Calculated properties

When LaZn2In [Pmma] is calculated with DFT (r2SCAN), the density of states within about 0.2 eV of the Fermi level is 0.367 states/eV per atom.
We ran DFT (r2SCAN) on a neutral vacant Ti site (Va_Ti) (site 1 of 3) in Zr3Ta2Ti3Si8 [Pm] (32-atom supercell) and found that its mean outward shift of the defect site's first shell of neighbours is -0.060 Å and its largest shift of a host atom is 0.126 Å.
We ran N12 on a (001) thin film of CaPd2Sn (approximately 11 Å thick, indexed in the ordered unit cell, with Mg on the outermost Ca sites) and found that its density of states within about 0.2 eV of the Fermi level is 0.446 states/eV per atom.
We ran EAM (force field) on the (100) facet of Ni3Al2 [Fdd2] (film 6.3 angstroms in thickness) (remark: doubtful: the cells may differ in a second way, such as a distortion that only some of them made, so their differences needn't come from the stated change) and found that its surface energy is 1.9 J/m².
We ran DFT-PBEsol on Br substituting for Te in GaSiTe4 [I-4] (1 in 20) and found that its density of states within about 0.4 eV of the Fermi level is 0.502 states/eV per atom.
When the (100) facet of MoNi8 [I4/mmm] (film 11.2 angstroms in thickness) is calculated with DFT (r2SCAN) (remark: doubtful: the cells may be in different spin or electronic states, so their differences needn't come from the stated change), the density of states within about 0.2 eV of the Fermi level is 1.560 states/eV per atom.
When a neutral Rh vacancy in layered LiRhO2 [R-3m] (28-atom cell) is calculated with DFT-PBEsol, the net spin moment of the cell is 3 μB and the largest spin moment on one atom is 0.270 μB.
We ran SevenNet-l3i5 (machine-learned potential) on NbV4Mn5 [P4/mmm] and found that its elastic constant C44 is 44.78 GPa, its Poisson's ratio (Hill average) is 0.407, its longitudinal speed of sound in a polycrystal is 6.255 km/s, its transverse speed of sound in a polycrystal is 2.478 km/s and its elastic Debye temperature is 362.7 K.
We ran HISS on NiIn6 [P4/mmm] and found that its density of states within about 0.4 eV of the Fermi level is 0.383 states/eV per atom.
When AlSe [R-3m] is calculated with PET-OMat-S+D3(BJ) (machine-learned potential), the volume is 25 Å³ per atom.
When the (11-20) surface of LaAu4AgGa2 [R-3m] (11.1 Å film) is calculated with DFT-PBEsol, the work function is 4.2 eV.
We ran r2SCAN+SOC on Hf5TiC2N4 [P-3m1] and found that its density of states within about 0.4 eV of the Fermi level is 0.252 states/eV per atom.
We ran OFR2 on a neutral Ti-on-Bi antisite (Ti_Bi) in Ti7Bi [I4/mmm] (32-atom supercell) and found that its density of states within about 0.4 eV of the Fermi level is 1.356 states/eV per atom.
We ran vdW-DF-cx on Mn on the Ti site (Mn_Ti) in K2TiNbO6 [P4mm] (on 1 of 4 sublattice sites) and found that its density of states within about 0.4 eV of the Fermi level is 0.226 states/eV per atom, its spin polarisation near the Fermi level is 16.12 %, its net spin moment of the cell is 1.136 μB and its largest spin moment on one atom is 0.523 μB.
We ran DFT (r2SCAN) on Zr substituting for Al in τ-MnAl [P4/mmm] (1 in 16) and found that its substitution energy is 0.9 eV.
When the (010) facet of YScO4 [Cm] (film 3.5 angstroms in thickness) is calculated with hybrid DFT (HSE06), the surface energy is 1.1 J/m².
When Au substituting for Ir in Zr5Ir3 [P63/mcm] (8.33% Au) is calculated with DFT (r2SCAN), the density of states within about 0.4 eV of the Fermi level is 0.834 states/eV per atom.
When the (100) facet of CsCaMnCl6 [C2] (film 13.8 angstroms in thickness) is calculated with hybrid DFT (HSE06), the surface energy is 0.1 J/m².
We ran DFT-PBEsol on the (11-20) facet of BaCdOPo [P63mc] (film 11.1 angstroms in thickness) and found that its electron affinity is 3.0 eV.
We ran PET-OMAD-S (machine-learned potential) on WAlN2 [P3m1] and found that its shear modulus (Hill average) is 77.51 GPa, its Young's modulus (Hill average) is 210.3 GPa, its elastic constant C11 is 324.1 GPa, its elastic constant C12 is 184.1 GPa, its elastic constant C13 is 180.5 GPa and its elastic constant C33 is 499.6 GPa.
When Sr2IrIn2 [C2/m] is calculated with hybrid DFT (HSE06), the calculated band gap is 0.0 eV.
When Cs2SrMgBr6 [Fm-3m] is calculated with MACE-MPA-0+D3(BJ) (machine-learned potential), the shear modulus (Hill average) is 11.45 GPa, the Young's modulus (Hill average) is 29.46 GPa, the elastic constant C11 is 45.18 GPa, the elastic constant C12 is 11.93 GPa, the elastic constant C44 is 8.88 GPa and the Poisson's ratio (Hill average) is 0.287.
We ran hybrid DFT (HSE06) on the (010) facet of BaWN3 [C2/m] (film 5.8 angstroms in thickness) and found that its mean distance to the nearest neighbour is 1.885 Å, its distance between the film's outermost nuclei is 4.324 Å and its shortest distance between two atoms is 1.307 Å.
We ran HSEsol on a neutral vacant Zr site (Va_Zr) (site 1 of 3) in HfZr3NbN5 [R3m] (30-atom supercell) and found that its density of states within about 0.4 eV of the Fermi level is 0.269 states/eV per atom.
We ran PET-OMat-S (machine-learned potential) on W7Ni6 [R-3m] (remark: without LO-TO splitting) and found that its highest zone-center phonon is 385 cm⁻¹.
We ran DFT (r2SCAN) on the (100) surface of NaO [Immm] (12.5 Å film) and found that its ionization energy is 3.3 eV.
We ran r2SCAN+SOC on the (010) facet of Au3AgSn2 [Cmcm] (film 7.6 angstroms in thickness) and found that its density of states within about 0.2 eV of the Fermi level is 0.378 states/eV per atom.
When Sb on the Po site (Sb_Po) in Pb2Bi2S3Po2 [P-3m1] (on 1 of 8 sublattice sites) is calculated with r2SCAN+rVV10+SOC (remark: doubtful: it includes the strain energy of another functional's geometry), the substitution energy is 0.5 eV.
We ran DFT (r2SCAN) on B substituting for C in Sc3InC [R-3m] (1 in 7) and found that its lattice constant a is 6.452 Å, its lattice constant c is 7.900 Å, its mean distance from the doped site to its 6 nearest neighbours is 2.317 Å and its change in volume per atom is 1.277 %.
We ran DFT-PBEsol on V2Co2SiGe [P-4m2] and found that its highest zone-centre vibration of the computed cell is 397.3 cm⁻¹ and its energy of mixing from VCoSi and VCoGe in the F-43m structure is 0.567 meV/atom.
When Fe2Co2Ni5Au3 [Cm] is calculated with MACE-MPA-0 (machine-learned potential), the bulk modulus is 167 GPa.
We ran PBEsol+DMFT on corundum-type V2O3 and found that its largest lasting moment of a d shell in the paramagnet is 1.642 μB, its largest instantaneous moment of a d shell is 2.067 μB and its mass enhancement of the quasiparticles is 4.984.